Computed values

Formula; Symmetry; System; Method; Remark; Result
Si(111), with one F on each top Si atom; -; etch step (*Si)3Si• + CH3F(g) → (*Si)3SiF + CH3(g) (the dangling bond taking F from CH3F), 1.15 nm² cell; r2SCAN+rVV10; its electronic state is in doubt; "Si-F separation at the saddle point (bond formed in the reaction) 1.79 angstrom; interatomic F-C distance in the activated complex (bond cleaved by the reaction) 1.69 angstrom; lower bound on the imaginary frequency of the transition state 830 cm⁻¹"
TiFe; Pm-3m; r2SCAN structure; HSE; -; "areal ballistic conductance for transport normal to the (001) plane 0.270 ×10¹⁵ S/m²; areal ballistic conductance for transport normal to the (110) plane 0.269 ×10¹⁵ S/m²; areal ballistic conductance for transport normal to the (111) plane 0.271 ×10¹⁵ S/m²"
the gas-phase reaction AlMe2Ph → AlMe2 + Ph; -; -; a collision-limit estimate on CCSD(T)//PBE0-D3(BJ); not checked against measurements; "log₁₀ of the upper-bound high-pressure-limit rate coefficient in s⁻¹ at 200 °C -24.5; log₁₀ of the upper-bound high-pressure-limit rate coefficient in s⁻¹ at 300 °C -16.9; log₁₀ of the upper-bound high-pressure-limit rate coefficient in s⁻¹ at 400 °C -11.6"
elementary step CHCHC* + * → CHC* + CH* on Ru(0001); -; -; optB88-vdW//rev-vdW-DF2; not checked against measurements; ΔE_rxn (species adsorbed separately) -0.24 eV
Cu (111), bare; -; "bis(ethylcyclopentadienyl)ruthenium adsorbed on a full inhibitor layer of butylamine (bound by BuNH2 → C4H10N* + ½ H2; 6.1 per nm²), less one molecule per cell,, surface cell area 1.48 nm², p = 10 Pa"; transition-state theory on optB88-vdW//r2SCAN+rVV10; "not checked against measurements; with estimated vibrations"; log₁₀ of the equilibrium fractional surface coverage of the undissociated molecule at 250 °C, reactions excluded -5.4
ZrO2 in the monoclinic P21/c phase with cation-site fractions of 6.25% Ga and 6.25% Sc and a compensating O-site vacancy fraction of 3.12%; -; no applied stress, one SQS realization with cell contents Zr28Ga2Sc2O62; r2SCAN+rVV10; "not checked against measurements; the polar phase is strongly distorted"; energy referenced to the polar Pca21 structure -29.4 meV per formula unit
bare RuAl(110); -; "C atom (bonded to 2 C and O, and to Ru of the surface; one of 2 alike) of intact adsorbed acetylacetone (enol), coverage 1.00 per nm²"; r2SCAN ΔSCF on r2SCAN+rVV10 geometries; its lab check passed, but had no case like this; C 1s binding energy (referenced to the Fermi level, calibrated to one measured line) 285.88 eV
the Σ31 (651)[-111] symmetric tilt grain boundary in fcc Ir; -; -; RPBE; not checked against measurements; work of separation into two free surfaces 3.65 J/m2
a-InGaZnO4 (low density, 4.75 g/cc); -; "O atom (bonded to 1 In, 1 Ga and 1 Zn; to 2 In, 1 Ga and 1 Zn without the defect; 3.53 Å from the defect) at an O vacancy holding two H (charge 0; as two H on metals; the missing O was bonded to 2 In and 1 Zn; nearest metals In at 2.1 Å, In at 2.5 Å, Zn at 2.5 Å, Zn at 2.6 Å and Zn at 3.7 Å)"; LAK on r2SCAN geometries; "such values missed their lab check; a learned potential made the glass"; nuclear quadrupole coupling constant C_Q of ¹⁷O 3.88 MHz
amorphous Si3N4 surface bearing 4.3 fluorine atoms and 4.3 NH groups per square nanometer; -; etch step (*N)3SiF + HF(g) + H2O(g) → (*N)2SiF2 + *NH + H2O(g) (HF breaking the Si-N back bond, with H2O as the proton's relay), Si site with initial bond lengths Si-F 1.58 Å and Si-N 1.73, 1.77, 1.80 Å, breaking the 1.77 Å bond, 1.16 nm² cell; HSE06-D3(BJ)//r2SCAN+rVV10; "r2SCAN+rVV10 missed its lab check on barriers; its edge-sharing tetrahedra may be unusually reactive; one patch of a glass that a learned potential made; one site of one small amorphous model; the surface is metastable, as it has a lower form"; "Ea (from the adsorbed state) 1.31 eV; saddle-point energy relative to the separated-reactant asymptote 0.15 eV; transition-state energy relative to the adsorbed products 1.27 eV"
Ga2O3 in the amorphous state; -; "O atom (bonded to 3 Ga; 2.91 Å from the defect) at an O vacancy holding one H (charge +1; as H on metal; the missing O was bonded to 3 Ga; nearest metals Ga at 1.9 Å, Ga at 2.2 Å, Ga at 2.3 Å, Ga at 3.3 Å and Ga at 3.7 Å)"; r²SCAN; "not checked against measurements; a learned potential made the glass; without the cell's charged background, about 0.2 eV higher per unit of positive charge; with the core hole its sign may differ"; "initial-state contribution to the O 1s binding energy shift from the average over O atoms in the defect-free film 0.36 eV; O 1s binding energy shift without final-state effects, relative to the same atom in the absence of the defect 0.11 eV"
brookite TiO2 with 2 La for Ti and 1 O vacancy in 8 formula units; -; lowest arrangement found, stress-free; r2SCAN+rVV10; "this method missed its lab check; the rutile cell is probably only metastable; the rutile cell is partly reconstructed; the brookite cell is probably only metastable; the brookite cell is partly reconstructed; these methods wrongly put other TiO2 phases below rutile; the brookite cell's phonons weren't tested"; total energy referenced to the rutile polymorph -152.0 meV per formula unit
rock salt ZnO with Cd on 4.17% of the cation sites; -; stress-free, one quasi-random Zn46Cd2O48 cell; LDA; the same calculation in r2SCAN+rVV10 missed its lab check; relative energy (wurtzite phase = 0) 213.3 meV per formula unit
Sn_4/α-Al2O3(0001) (clean surface); -; adsorbed without reacting with the surface; GGA-PBEsol; "the same calculation in r2SCAN+rVV10 missed its lab check; the flat form isn't level"; energy of the heaped or upright form less the flat-lying form 0.55 eV
wurtzite ZnO with Na on 4.17% of the cation sites and B on 4.17% of the cation sites; -; stress-free, one quasi-random Zn44Na2B2O48 cell, single domain; r2SCAN+rVV10; not checked against measurements; "elastic stiffness coefficient c11 (Voigt notation) 204 GPa; elastic stiffness coefficient c12 (Voigt notation) 127 GPa; elastic stiffness coefficient c13 (Voigt notation) 114 GPa; elastic stiffness coefficient c33 (Voigt notation) 221 GPa; elastic stiffness coefficient c44 (Voigt notation) 37 GPa"
gaseous Zn(tBu); -; name: (tert-butyl)zinc; ωB97M-V without VV10//ωB97X-D3(BJ); not checked against measurements; electronic contribution to the mean static polarizability 14.8 Å³
bond-breaking step that turns adsorbed SiH3I into adsorbed SiH2I plus hydrogen adatom on Ni/Si-terminated NiSi(111); -; -; harmonic transition-state theory on RPBE//rev-vdW-DF2; "DFT didn't follow the whole path; the reactant is unbound in this method, so this means little"; "log10 of the forward rate coefficient in s⁻¹ at 200 °C 9.1; log10 of the forward rate coefficient in s⁻¹ at 300 °C 9.5; log10 of the forward rate coefficient in s⁻¹ at 400 °C 9.8"
bare Mo(110) facet; -; reaction ZnEt2 → ZnEt* + Et* (dissociative adsorption), A = 1.12 nm² per surface cell; r2SCAN+rVV10; the saddle may be that of another motion; "R(Zn-C) in the transition-state geometry, bond broken 2.32 angstrom; lower bound on the imaginary frequency of the transition state 44 cm⁻¹"
rearranged form of bare monoclinic HfO2(001); -; recoil ejection of O from the surface, kick along the outward normal to the O atom, which has 2 O-Hf bonds to the surface and is outermost, 1.06 nm² cell at 0 K, one trajectory after a recoil of 10.43 eV; r2SCAN molecular dynamics; -; "highest force resisting the escape of O from the surface 6.44 eV/Å; height of the O atom above its initial position when the force peaks 0.89 angstrom; trajectory angle to the surface normal upon detachment of the oxygen 21 deg; lateral kinetic energy of the O atom as it clears the surface 0.09 eV; E_kin of the slab at the instant the ejected O clears the surface 0.16 eV; largest substrate-atom displacement u_max at the instant the emitted O gets clear 0.20 angstrom"
homogeneous gas reaction in which Ir(CH2CHCH2)(CO)3 and SiH2Cl2 swap ligands to yield IrCl(CO)3 and SiH2ClCH2CHCH2; -; -; CCSD(T)//ωB97X-D3(BJ); not checked against measurements; heat of reaction ΔH at 298 K 35.6 kJ mol⁻¹
Mo(C6H6)2 adsorbed on hydroxylated monoclinic ZrO2(-111), with 4.5 bridging OH per nm²; -; coverage 0.75 per nm², intact; HSE06-D3//r2SCAN+rVV10; not checked against measurements; adsorption energy, defined as E(adsorbate/surface) − E(surface) − E(free adsorbate) -1.14 eV
Si(001)-(2×1) with H on the surrounding sites and one subsurface Ga atom right under the reaction site; -; reaction Ge2H6(g) → GeH3* + GeH3* (dissociative adsorption) at the two atoms of one dimer (bare Si and bare Si), A = 2.36 nm² per surface cell; HSE06-D3(BJ)//r2SCAN+rVV10; not checked against measurements; "adsorption energy of the reactant before it reacts (negative values mean binding) -0.60 eV; energy of the product at the best site found, relative to the separated reactants -2.03 eV"
methylated amorphous SiO2 (a model of SiOCH), with 2.8 Si-CH3 and 1.4 OH per nm², carrying the product of Ru(chd)(CO)3 → Ru(chd)(CO)2* + CO; -; reaction Ru(chd)(CO)2* + H2 → RuH(CO)2(chd·H)* (and then RuC8H10O2 leaves to the gas), surface cell area 1.45 nm², p = 10 Pa; transition-state theory on rev-vdW-DF2//r2SCAN+rVV10; "not checked against measurements; one patch of a glass that a learned potential made; the slab may have a lower form"; log10[k(250 °C)/s⁻¹] for the adsorbed precursor state reacting 6.7
gas-phase ion-pair formation e⁻ + SnMe3(NH2) → SnMe3⁺ + NH2⁻ + e⁻; -; -; B2GP-PLYP-D3(BJ)//ωB97X-D3(BJ); not checked against measurements; thermochemical threshold Eth(0 K) 8.92 eV